Calculated properties

Within r²SCAN, caesium bismuth bromide perovskite (uniaxial strain ε = +4.5% along [11̄00]) is found to have a strain energy of 3.280 meV atom⁻¹ and a longitudinal stress in uniaxial tension (+) or compression (−) of 0.554 GPa.

orthorhombic RhAl₅ in Amm2, orthorhombic (uniaxial strain ε = +1.5% along [010]) was studied in PW91, where its D(E) averaged from about 0.2 eV below to about 0.2 eV above EF equals 0.385 states/eV per atom.

trigonal InGaAlP₃ in P3m1, trigonal ((0001)-plane biaxial strain: -1%) was studied in PBE+D3(BJ), where its theoretical band gap equals 1.03 eV.

SrMg2N2 in P-3m1 was studied in PBE0@PBE, where its theoretical band gap equals 3.42 eV.

Within MACE-MPA-0 (machine-learned potential), monoclinic CuIn₂Sn₂ in C2/c, monoclinic (uniaxial strain ε = -4.5% along [010]) is found to have a strain energy of 6.069 meV atom⁻¹ and a longitudinal stress in uniaxial tension (+) or compression (−) of -1.767 GPa.

hexagonal Ta₅N₆ in P6₃/mcm, hexagonal was studied in PET-OMAD-S (machine-learned potential), where its formation enthalpy equals -1.35 eV per atom.

Within AM05, CoNiCuAl3 in Amm2 is found to have a D(E) averaged from about 0.2 eV below to about 0.2 eV above EF of 0.443 states/eV per atom.

monoclinic In₂GaN₃ in Cm, monoclinic was studied in GFN1-xTB (tight binding), where its V/N equals 15.7 Å^3/atom.